Simulation summary

Within r2SCAN, InGaAl2B2Sb6 (space group P1) is found to have an enthalpy of mixing ΔH_mix from the Cm end members GaAlBSb3 and InAlBSb3 of 1.943 meV per atom.